1. HfO₂ in the orthorhombic Pbcn structure with 6.25% Ba and 6.25% W substitution on the cation sublattice, stress-free, one quasi-random Hf28Ba2W2O64 cell: HSE06 on r2SCAN+rVV10 geometries (remark: not checked against measurements) calculated bandgap (counting any defect levels) 4.24 eV
2. polar orthorhombic (Pca21) HfO2 with Gd on 6.25% of the cation sites and compensating vacancies on 1.56% of the O sites, clamped to the polar phase's (001) plane at -3% biaxial strain, in its own lowest orientation, one quasi-random Hf30Gd2O63 cell: HSE06 on r2SCAN+rVV10 geometries (remark: not checked against measurements; 4f levels left out) calculated bandgap (counting any defect levels) 4.96 eV
3. polar orthorhombic (Pca21) HfO₂ with Y on 6.25% of the cation sites and compensating vacancies on 1.56% of the O sites, (111) film at -3% biaxial strain, one quasi-random Hf30Y2O63 cell, uniform polarization reversal through the tetragonal structure: HSE06 on r2SCAN+rVV10 geometries calculated bandgap (at the transition state) 5.32 eV
4. barium-doped Hf₀.₅Zr₀.₅O₂, antipolar orthorhombic phase (Pbca), 6.25% of cation sites doped, 3.12% of oxygen sites vacant as compensation, clamped to the polar phase's (001) plane at 0% biaxial strain, in its own lowest orientation, one quasi-random Hf15Zr15Ba2O62 cell: HSE06 on r2SCAN+rVV10 geometries (remark: not checked against measurements) calculated bandgap (counting any defect levels) 5.50 eV
5. Sr-W co-doped m-Hf₀.₅Zr₀.₅O₂ (P21/c), 3.12 cat% Sr and 3.12 cat% W, stress-free, one quasi-random Hf15Zr15SrWO64 cell: HSE06 on r2SCAN+rVV10 geometries (remark: not checked against measurements) calculated bandgap (counting any defect levels) 3.75 eV
6. an SnS-type monolayer of SiGeSe2 (Si and Se above, Ge and Se below), relaxed from a polar start: HSE06 on r2SCAN+rVV10 geometries (remark: not checked against measurements; another form is lower than the polar one) calculated bandgap 1.90 eV
7. tetragonal P42/nmc HfO₂ co-doped with Al on 3.12% of cation sites and H on 1.56% of anion sites, stress-free, one quasi-random Hf31AlO63H cell: DFT (PBEsol) (remark: not checked against measurements; the tetragonal cell is distorted, and is tetragonal only on average) calculated bandgap (counting any defect levels) 4.30 eV
8. rutile TiO2 with 2 In for Ti and 1 W for Ti in 16 formula units, lowest arrangement found, stress-free, space group P1: DFT (PBEsol) (remark: not checked against measurements; the rutile cell can't hold a distortion that may lower it) calculated bandgap 1.90 eV
9. polar orthorhombic (Pca21) Hf0.5Zr0.5O2 with N on 3.12% of the anion sites and compensating vacancies on 1.56% of the O sites, clamped to the polar phase's (111) plane at +2% biaxial strain, in its own lowest orientation, one quasi-random Hf16Zr16O61N2 cell: HSE06 on r2SCAN+rVV10 geometries (remark: not checked against measurements) calculated bandgap (counting any defect levels) 4.64 eV
10. zinc-blende-type GaN alloyed with Be and Si at cation fractions of 16.7% and 16.7%, respectively, stress-free, one quasi-random Ga32Be8Si8N48 cell: r2SCAN+rVV10 (remark: the same calculation in HSE06 missed its lab check) calculated bandgap (counting any defect levels) 2.94 eV
11. non-centrosymmetric orthorhombic Pca21 Hf₀.₅Zr₀.₅O₂ with Se on 6.25% of the anion positions, stress-free, one quasi-random Hf16Zr16O60Se4 cell: DFT (PBEsol) (remark: not checked against measurements) calculated bandgap (counting any defect levels) 1.76 eV
12. wurtzite ZnO with 8.33% Be on the cation sublattice, (0001) film at +3% biaxial strain, one quasi-random Zn44Be4O48 cell: DFT-LDA (remark: the same calculation in HSE06 missed its lab check) calculated bandgap (counting any defect levels) 1.09 eV